Calculated properties

## ThHg2 (P63/mmc, no. 194), (10-10) in-plane biaxial strain of -3.6%
DFT (PBEsol) results
density of states within about 0.2 eV of the Fermi level: 0.698 states/eV per atom
energy relative to the unstrained cell: 22.27 meV/atom
mean in-plane stress, positive in tension: -3.902 GPa

## HfTiO4 (P-421m), +1% uniaxial strain along [100]
PW91 results
computed band gap: 2.29 eV
observed: HfTiO4 (orthorhombic, Pbcn): optical gap 3.42 eV (film, annealed, indirect allowed transition, XPS Hf:Ti 0.38:0.62, optical absorption)

## Ga2AlAs3 (Cm)
PBE+SOC results
mean electron effective mass: 0.06 m_e

## LiAgTa2O6 (R32, no. 155), (0001) in-plane biaxial strain of -1.5%
PET-OMat-S (machine-learned potential) results
energy relative to the unstrained cell: 4.003 meV/atom
mean in-plane stress, positive in tension: -3.703 GPa

## SnSi4C5 (P3m1, no. 156)
HSE06@PBE results
computed smallest direct gap: 3.487 eV

## LiLaPbP2 (Pmmm), -0.75% uniaxial strain along [100]
DFT (PBE) results
density of states within about 0.2 eV of the Fermi level: 0.295 states/eV per atom
energy relative to the unstrained cell: 0.429 meV/atom
uniaxial stress, positive in tension: -0.770 GPa

## Bi2TaSbO8 (Cm, no. 8), (010) in-plane biaxial strain of -0.75%
DFT (PBEsol) results
energy relative to the unstrained cell: 0.766 meV/atom
mean in-plane stress, positive in tension: -0.978 GPa

## HfWCSn (R3m)
DFT (PBEsol) results
computed band gap: 0.00 eV

## Hg2AsBr (P3m1)
MACE-MPA-0 (machine-learned potential) results
remark: without LO-TO splitting
highest zone-center phonon frequency: 186 cm-1

## GeC (Cm, no. 8)
GFN1-xTB (tight binding) results
density of states within about 0.2 eV of the Fermi level: 0.169 states/eV per atom

## BiSi2NbO8 (I-4m2, no. 119), +1.5% [001] uniaxial strain
DFT (PBEsol) results
hole mass (harmonic mean over directions): 0.525 m_e
energy relative to the unstrained cell: 2.863 meV/atom
uniaxial stress, positive in tension: 5.163 GPa

## MgZn2S3 (Cc, no. 9), strained +1.8% in shear between [001] and [010]
DFT-LDA results
mean electron effective mass: 0.20 m_e